Simulation summary

Task: estimate the PBE+D3(BJ) result for hexagonal Al2GaB3N3As3 (No. 189) (remark: doubtful).
Answer: mean electronic relative permittivity 12.40 and long-wavelength refractive index (mean over directions) 3.522

Task: estimate the DFT-LDA result for a neutral V_As center in monoclinic Al2PAs (No. 8) (biaxial ε∥ = -3.6% in (11-20) ({110} in cubic indices), 36 atoms/cell) (remark: doubtful).
Answer: net spin moment of the cell 0.030 μB and largest spin moment on one atom 0.006 μB

Q: What does GGA-PBEsol give for a neutral Ga vacancy (next to 4 Sb) in Ga2Al3AsSb4 (Cm) (30-atom cell)?
A: The theoretical gap between filled and empty levels is 0.000 eV.

Q: What does PBE+D3(BJ) give for monoclinic WMo2VO8 (No. 8)?
A: The energy of formation is -1.94 eV per atom.

Q: What does HSE06@PBE give for a neutral Zr_Hf center in tetragonal HfZrO4 (No. 88) (supercell size: 24 atoms)?
A: The theoretical widest gap near the Fermi level is 6.249 eV and the theoretical gap between filled and empty levels is 6.249 eV.

Task: estimate the DFT-LDA result for a Co_Ni center (16-fold site) in cubic ZrNi5 (No. 216) (substitution level 1/20).
Answer: lattice constant a 6.542 Å, mean distance from the doped site to its 16 nearest neighbours 2.740 Å and change in volume per atom 0.106 %

Q: What does PW91 give for the (11-20) facet of rhombohedral RuRh (No. 166) (8.0-Å-thick slab)?
A: The density of states within about 0.2 eV of the Fermi level is 1.448 states/eV per atom.

Q: What does GGA-PBE give for CuAu-type InGaAs2?
A: The lattice constant a is 4.216 Å and the lattice constant c is 5.993 Å.